formula; symmetry; system; theory; electron affinity [eV]
alpha-quartz GeO2 (0001); #152; thickness t = 9.4 Å; MS2; 4.86